Simulation summary

[RPBE on rescaled r2SCAN geometries] VN (space group #187), F at a vacancy trap on the N sublattice, F adjacent to 6 V and 8 N, including the cost of creating the vacancy, HF as F source with H2 as by-product, elemental reservoir for the removed N (remark: not checked against measurements): solution energy (without zero-point energy) = 3.03 eV, solution energy (with zero-point energy from r2SCAN) = 2.99 eV
[r2SCAN+rVV10] Pt(MeCp)Me3 adsorbed on bare In0.5Ga0.5As(110), molecular adsorption, coverage 0.69 nm⁻² (remark: partly dissociated, with a bond stretched by over 18%; the alloy is an ordered stand-in): deformation energy of the surface = 0.61 eV, deformation energy of the adsorbate = 2.39 eV, interaction energy of the deformed adsorbate and surface = -4.03 eV, nonlocal dispersion term of the adsorption energy = -0.61 eV